Simulation summary

Formula	System	Theory	Remark	Core-level Hf 4f7/2 binding energy (from the vacuum level of the adsorbate-free surface, calibrated to one measured line) [eV]
fluorinated monoclinic HfO₂(-111) surface (18.3 F/nm²)	surface Hf atom (bonded to 4 O and 3 F; 2.7 Å below the adsorbate-free surface's top heavy atom) beside intact adsorbed SiMe3Cl, adsorbed at an areal density of 0.76/nm²	HSE06 ΔSCF on r2SCAN+rVV10 geometries	its lab check passed, but had no case like this; the surface is metastable, as it has a lower form; its calibration, in a metal, may not carry over; a bond of the surface opens; less sure for a transition metal in a compound	24.68